Computed values

DFT-PBE gives Ga3Al (I4/mmm) (at 16 GPa) (remark: doubtful) an average electron speed at the Fermi level of 15.22 10⁵ m/s.
HSE06@PBE gives AlO₄Ta (C2/m, No. 12) (-2.25% axial strain along [010] at fixed cross-section) a calculated band gap E_g of 6.13 eV.
DFT-PBEsol gives C₈Ta₇Zr (I4/mmm, No. 139) ((001) biaxial strain, ε_∥ = +2.4%, ε_⊥ = 0) a mean nearest-neighbor separation of 2.221 angstrom, a smallest first-neighbour distance of tantalum of 2.199 angstrom and a longest Ta bond length in the first coordination shell of 2.290 angstrom.
rev-vdW-DF2 gives I₆Pb₂Sn (P3m1, No. 156) (+1.5% equibiaxial strain in (0001)) an effective mass of electrons of 0.35 m_e.
DFT-PBEsol predicts that GdO₃Y (P3m1, No. 156) (uniaxially strained by +2% along [11̄00]) has a volume per atom of 13.6 Å^3/atom.
PET-OMat-S (machine-learned potential) gives Mo₂Ni₉Ti (R3m, No. 160) (uniaxially strained by +1% along [0001]) a volume per atom of 11.9 Å^3/atom.
DFT-PBE gives FeNNa (P6₃mc, No. 186) (-0.5% equibiaxial strain in (101̄0)) a minimum optical phonon frequency ω_min at the Γ point (imaginary modes negative) of 54.49 cm⁻¹.
In the lab, O3Y2 (Ia-3) shows a formation enthalpy of -1905.3 kJ/mol (298 K). DFT-PBEsol predicts that monoclinic O₃Y₂ (C2/m, No. 12) has a heat of formation of -3.63 eV per atom.
DFT-PBEsol predicts that AgAl₂Cu (P3m1, No. 156) has a D(E) averaged from about 0.2 eV below to about 0.2 eV above E_F of 0.272 states/eV per atom, an average electron speed at the Fermi level of 8.647 10⁵ m/s, a free-carrier plasma energy averaged over all directions of 6.844 eV, a Drude plasma frequency for light polarized in the basal plane of 6.968 eV, a (ρλ)_avg over directions of 10.94 10⁻¹⁶ Ω m² and a resistivity–mean free path product in the basal plane of 10.52 10⁻¹⁶ Ω m².
r2SCAN+rVV10 gives HgPbSe₂ (Cm, No. 8) a volumetric mass density of 8.057 g/cm³, a mean nearest-neighbor separation of 2.682 angstrom, an a of 11.91 angstrom, a lattice constant b of 4.277 angstrom, a cell parameter along the c axis of 4.579 angstrom and a lattice angle β of the conventional cell of 90.20 °.
PBE+D3(BJ) gives ordered AlSe₀.₇₅S₀.₂₅ (Pm, No. 6) a bulk modulus of 31 GPa.
DFT-PBEsol gives B₈N₇P (Pm, No. 6) (uniaxially strained by -0.8% along [010]) an a of 4.596 angstrom, a lattice constant b of 2.613 angstrom, a cell parameter along the c axis of 8.799 angstrom, a volumetric mass density of 3.439 g/cm³, a mean nearest-neighbor separation of 1.579 angstrom and a smallest first-neighbour distance of phosphorus of 1.765 angstrom.
DFT-PBE predicts that Mo5Ge3 (I4/mcm) (+1.6% biaxial strain in the (001) plane) has an ε_⊥ (normal to the (001) plane) of -1.183 %.
DFT-PBEsol predicts that Co9PtNi2 (P4/mmm) (+4.5% biaxial strain in the (001) plane, other dimensions held) has a magnetic moment of 1.41 μB per atom.
DFT (LDA) predicts that O₆PbSr₂Ti (P4/mmm, No. 123) (remark: doubtful) has a directional harmonic mean hole mass ⟨1/m_h*⟩⁻¹ of 0.531 m_e.
DFT-PBEsol predicts that Na3LiS4 (P3m1) (+2% biaxial strain in the (0001) plane) has an ε_⊥ (normal to the (0001) plane) of -0.770 %.